Sn2Hf5 (Cmcm) by r²SCAN → ratio of the second-largest to the largest principal plasma energy 0.94, flat-surface absorptance averaged over the solar spectrum 46 %, daylight transmittance at a film thickness of 10 nm 25 %, −ε′/ε″ (633 nm) 0.00, 633 nm reflectivity 52 %, polarization contrast in reflectance at 633 nm 13 points
Bi3BaO6 (R-3) by r2SCAN+rVV10 (remark: only rough, in a semimetal) → ratio of the second-largest to the largest principal plasma energy 0.22
Ta3Mo (Immm) by r²SCAN → ratio of the second-largest to the largest principal plasma energy 0.85, flat-surface absorptance averaged over the solar spectrum 36 %, daylight transmittance at a film thickness of 200 nm 0.00 %, −ε′/ε″ (555 nm) 0.00, 555 nm reflectivity 51 %, polarization contrast in reflectance at 555 nm 5 points
CaCu2Ga2 (I4/mmm) by r²SCAN → ratio of the second-largest to the largest principal plasma energy 0.94, flat-surface absorptance averaged over the solar spectrum 28 %, daylight transmittance at a film thickness of 10 nm 35 %, −ε′/ε″ (633 nm) 0.81, 633 nm reflectivity 66 %, polarization contrast in reflectance at 633 nm 17 points
Hf4BN2 (C2/m) by r²SCAN → ratio of the second-largest to the largest principal plasma energy 0.85, flat-surface absorptance averaged over the solar spectrum 48 %, daylight transmittance at a film thickness of 10 nm 29 %, −ε′/ε″ (633 nm) 0.0294, 633 nm reflectivity 54 %, polarization contrast in reflectance at 633 nm 1 points
Tc2TaHf (Fm-3m) by r²SCAN → ratio of the second-largest to the largest principal plasma energy 1, flat-surface absorptance averaged over the solar spectrum 43 %, daylight transmittance at a film thickness of 200 nm 0.00 %, −ε′/ε″ (555 nm) 0.00, 555 nm reflectivity 52 %, polarization contrast in reflectance at 555 nm 0 points
Rh3Bi2S2 (C2/m) by r²SCAN → ratio of the second-largest to the largest principal plasma energy 0.85, flat-surface absorptance averaged over the solar spectrum 48 %, daylight transmittance at a film thickness of 200 nm 0.00 %, −ε′/ε″ (555 nm) 0.00, 555 nm reflectivity 51 %, polarization contrast in reflectance at 555 nm 10 points
TaZr2Te6 (C2/m) by r²SCAN → ratio of the second-largest to the largest principal plasma energy 0.94, flat-surface absorptance averaged over the solar spectrum 56 %, −ε′/ε″ (1550 nm) 0.09, 1550 nm reflectivity 53 %, polarization contrast in reflectance at 1550 nm 23 points
Sc5S7 (C2/m) by r2SCAN+rVV10 → ratio of the second-largest to the largest principal plasma energy 0.45, flat-surface absorptance averaged over the solar spectrum 74 %, daylight transmittance at a film thickness of 10 nm 80 %, −ε′/ε″ (633 nm) 0.00, 633 nm reflectivity 20 %, polarization contrast in reflectance at 633 nm 5 points
Mo3Pd2N (P4132) by r²SCAN → ratio of the second-largest to the largest principal plasma energy 1, flat-surface absorptance averaged over the solar spectrum 34 %, daylight transmittance at a film thickness of 200 nm 0.00 %, −ε′/ε″ (555 nm) 0.14, 555 nm reflectivity 65 %, polarization contrast in reflectance at 555 nm 0 points
In3Tm10Sb3 (P-62m) by r2SCAN+rVV10 → ratio of the second-largest to the largest principal plasma energy 1, flat-surface absorptance averaged over the solar spectrum 50 %, daylight transmittance at a film thickness of 10 nm 29 %, −ε′/ε″ (633 nm) 0.00, 633 nm reflectivity 49 %, polarization contrast in reflectance at 633 nm 2 points
Co7Fe3 (P4/mmm) by r2SCAN+rVV10 → ratio of the second-largest to the largest principal plasma energy 1, flat-surface absorptance averaged over the solar spectrum 34 %, daylight transmittance at a film thickness of 10 nm 28 %, −ε′/ε″ (633 nm) 0.10, 633 nm reflectivity 51 %, polarization contrast in reflectance at 633 nm 0 points
Bi3CuZr5 (P63/mcm) by r²SCAN → ratio of the second-largest to the largest principal plasma energy 0.54, flat-surface absorptance averaged over the solar spectrum 47 %, daylight transmittance at a film thickness of 200 nm 0.00 %, −ε′/ε″ (555 nm) 0.00, 555 nm reflectivity 51 %, polarization contrast in reflectance at 555 nm 7 points
holmium nickelate (HoNiO3) (Pnma) by r²SCAN → ratio of the second-largest to the largest principal plasma energy 0.98, flat-surface absorptance averaged over the solar spectrum 72 %, daylight transmittance at a film thickness of 10 nm 60 %, −ε′/ε″ (633 nm) 0.00, 633 nm reflectivity 21 %, polarization contrast in reflectance at 633 nm 4 points
ZnZr2N (Cmcm) by r²SCAN → ratio of the second-largest to the largest principal plasma energy 0.64, flat-surface absorptance averaged over the solar spectrum 44 %, daylight transmittance at a film thickness of 200 nm 0.00 %, −ε′/ε″ (555 nm) 0.04, 555 nm reflectivity 53 %, polarization contrast in reflectance at 555 nm 5 points
BiPt2La4 (I-42d) by r2SCAN+rVV10 → ratio of the second-largest to the largest principal plasma energy 1, flat-surface absorptance averaged over the solar spectrum 52 %, daylight transmittance at a film thickness of 200 nm 0.00 %, −ε′/ε″ (555 nm) 0.00, 555 nm reflectivity 42 %, polarization contrast in reflectance at 555 nm 9 points